Simulation summary

HgZnS2 (space group P3m1), -3.6% biaxial strain in the (0001) plane; PBEsol (remark: without LO-TO splitting); highest Γ-point phonon frequency: 341 cm⁻¹
lanthanum gallate (space group Imma), under biaxial strain of +1.5% in the (010) plane; PBEsol; ΔE vs. the undeformed cell: 5.030 meV per atom; mean in-plane stress σ$_{∥}$ (positive = tensile): 4.535 GPa
O$_{8}$SiSn$_{3}$ (space group P2/m), P = 20 GPa; r²SCAN; unit cell dimension a: 4.419 Å; lattice constant b: 3.031 Å; c lattice constant: 9.132 Å; calculated density: 6.955 g/cm³; mean NN distance: 1.901 Å; min. Si–1NN distance: 1.692 Å
Li$_{2}$NbO$_{6}$Sb (space group R$\bar{3}$), uniaxial strain ε = +1% along [11$\bar{2}$0]; PBE; calculated energy gap: 2.74 eV
LiSnSr (space group P6$_{3}$/mmc); TPSS; calculated energy gap: 0.00 eV
CN$_{3}$Ti$_{4}$ (space group C2/m); PBEsol; unit cell dimension a: 9.920 Å; lattice constant b: 2.987 Å; c lattice constant: 5.174 Å; calculated density: 5.400 g/cm³; mean NN distance: 2.105 Å; conventional-cell β: 100.0 °
Ga$_{2}$InMn$_{9}$ (space group P$\bar{6}$2m); PET-OMat-S (machine-learned potential); atomic volume: 12.7 Å3/atom
Si2GeO6 (space group C222), -0.8% biaxial strain in the (001) plane; BLYP (remark: doubtful); hole effective mass (harmonic mean over directions): 2.734 m_e
AlInP$_{2}$ (space group Pmc2$_{1}$); PBEsol; atomic volume: 22.7 Å3/atom
CoRuSi$_{4}$ (space group P4/mmm); PBEsol; DOS near E$_{F}$ (about ±0.2 eV): 0.441 states/eV per atom
O$_{8}$TiV$_{3}$ (space group P2/m), P = 5 GPa; LDA; DOS near E$_{F}$ (about ±0.4 eV): 0.556 states/eV per atom; electron spin polarization in an energy window around E$_{F}$: 53.79 %; maximum local spin moment: 0.839 Bohr magnetons
S$_{5}$Se$_{3}$Sn$_{4}$ (space group Cm), under biaxial strain of -0.8% in the (001) plane; PBEsol (remark: doubtful); hole effective mass (harmonic mean over directions): 0.750 m_e